Calculated properties

Co2Pd (110) in I4/mmm, No. 139, 5.5-Å-thick slab by MEAM (force field) => surface energy σ 2.18 J/m²
Mg3Zn5O8 in P3m1, Ag substituting for Zn (site 5 of 5), 1 in 15 by DFT-PBE (remark: doubtful) => net μ_spin per cell 0.358 μ_B, maximum atom-resolved spin moment 0.110 μ_B
δ-hafnium(III) nitride (001), 4.5-Å-thick slab by PET-OMAD-S (machine-learned potential) => surface energy σ 1.47 J/m²
B2 ruthenium monosilicide (110), 8.3-Å-thick slab by DFT-PBE (remark: doubtful) => density of electronic states g(E) within roughly 0.2 eV on either side of the Fermi level 0.489 states/eV per atom
InGa2P3 in Imm2, No. 44 by WC (remark: doubtful: it includes the strain energy of another functional's geometry) => enthalpy of formation -0.32 eV atom⁻¹
aluminum orthotantalate (AlTaO4) in Pbcn, No. 60, (010) surface, 16.9-Å-thick slab by DFT-PBEsol => average nearest-neighbor distance 1.856 Å, slab thickness between the outermost nuclei 15.73 Å, minimum nearest-neighbour distance 1.771 Å
Si2CGe (100) in Pmn21, No. 31, 5.0-Å-thick slab by DFT (LDA) => density of electronic states g(E) within roughly 0.2 eV on either side of the Fermi level 0.446 states/eV per atom
ZrSn2 in Fddd, (010) surface, 12.1 Å film by DFT (LDA) => electron work function 4.62 eV